- cuprite dicopper oxide, missing O atom next to Zn replacing Cu, charge -1, atom: Cu with 1 O at 1.94 Å, 2 Cu at 2.34 to 2.38 Å and 1 Zn at 2.58 Å, 1.5 Å from the defect: r²SCAN ΔSCF (remark: such values missed their lab check, which had only other elements) initial-state component of the copper 2p XPS chemical shift, referenced to the defect-free host -0.41 eV